Crystal	Space group	Case	Functional	Result
TaWS₄	-	2D sheet	WC	N(E) within ~0.2 eV of EF 0.408 states/eV per atom
tetragonal ReMoO₆	P4/nmm, tetragonal	(001)-plane biaxial strain: -1.5%	DFT-r2SCAN	perpendicular strain ε⊥ along the (001) normal 1.297 %